Computed values

According to r2SCAN, cubic MgTiNiRh (space group #216) has an optical absorption per unit volume of a small spherical particle in water between 400 and 700 nm of 12 μm²/μm³ and an optical absorption per unit volume of a small spherical particle in water between 700 and 1350 nm of 6.8 μm²/μm³.
According to r2SCAN, monoclinic Y2ON (space group #15) has an optical absorption per unit volume of a small spherical particle in water between 400 and 700 nm of 58 μm²/μm³ and an optical absorption per unit volume of a small spherical particle in water between 700 and 1350 nm of 3.2 μm²/μm³.
According to r2SCAN, Ni2CoSe4 (space group Imma) has an optical absorption per unit volume of a small spherical particle in water between 400 and 700 nm of 19 μm²/μm³ and an optical absorption per unit volume of a small spherical particle in water between 700 and 1350 nm of 5.6 μm²/μm³.
According to r2SCAN, tetragonal SrRh4Sb2 (space group #136) has an optical absorption per unit volume of a small spherical particle in water between 400 and 700 nm of 18 μm²/μm³ and an optical absorption per unit volume of a small spherical particle in water between 700 and 1350 nm of 4.1 μm²/μm³.
According to r2SCAN, Sc8CO3N3 (space group R-3m) has an optical absorption per unit volume of a small spherical particle in water between 400 and 700 nm of 23 μm²/μm³ and an optical absorption per unit volume of a small spherical particle in water between 700 and 1350 nm of 18 μm²/μm³.
According to r²SCAN+rVV10, trigonal Rb3Ag2SnCl9 (space group #164) has an optical absorption per unit volume of a small spherical particle in water between 400 and 700 nm of 8.3 μm²/μm³ and an optical absorption per unit volume of a small spherical particle in water between 700 and 1350 nm of 3.6 μm²/μm³.
According to r2SCAN, Pt5CuZn4 (space group P4/mmm) has an optical absorption per unit volume of a small spherical particle in water between 400 and 700 nm of 19 μm²/μm³ and an optical absorption per unit volume of a small spherical particle in water between 700 and 1350 nm of 5.6 μm²/μm³.
At the r2SCAN level, Sr3Ga3Al2 (space group Cmcm) shows an optical absorption per unit volume of a small spherical particle in water between 400 and 700 nm of 12 μm²/μm³ and an optical absorption per unit volume of a small spherical particle in water between 700 and 1350 nm of 4.7 μm²/μm³.
At the r2SCAN level, orthorhombic Sr2Pd5Ga4 (space group #69) shows an optical absorption per unit volume of a small spherical particle in water between 400 and 700 nm of 27 μm²/μm³ and an optical absorption per unit volume of a small spherical particle in water between 700 and 1350 nm of 5.2 μm²/μm³.
At the r2SCAN level, rhombohedral V2Mo3 (space group #166) shows an optical absorption per unit volume of a small spherical particle in water between 400 and 700 nm of 10 μm²/μm³ and an optical absorption per unit volume of a small spherical particle in water between 700 and 1350 nm of 3.6 μm²/μm³.
According to r2SCAN, tetragonal Hf3ZnIn2 (space group #123) has an optical absorption per unit volume of a small spherical particle in water between 400 and 700 nm of 15 μm²/μm³ and an optical absorption per unit volume of a small spherical particle in water between 700 and 1350 nm of 6.5 μm²/μm³.
At the r2SCAN level, SrIrGeSi2 (space group I4mm) shows an optical absorption per unit volume of a small spherical particle in water between 400 and 700 nm of 18 μm²/μm³ and an optical absorption per unit volume of a small spherical particle in water between 700 and 1350 nm of 5.0 μm²/μm³.